First-principles data

compound	case	functional	remark	transition level above valence band of amorphous Si3N4 (-1/-2) [eV]	transition level below conduction band of amorphous Si3N4 (-1/-2) [eV]	transition level above valence band of amorphous SiO2 (-1/-2) [eV]	transition level below conduction band of amorphous SiO2 (-1/-2) [eV]
Si_i near the SiO₂/Si₃N₄ interface	a-Si₃N₄ at 6.6 Å from interface 2, charge state +4: 4 N, charge state -2: 1 H + 2 N + 1 Si	HSE06	one site in one model; a metastable level; includes a wider rearrangement of the stack; the defect moves or rebonds away from this site; not converged with the cell's size; its depth differs with its charge; this method missed its lab check	3.04	1.40	5.38	2.09